Computed values

* CoNi2As3 in Cmc21: DFT-PBE net spin moment 0.00 Bohr magnetons per atom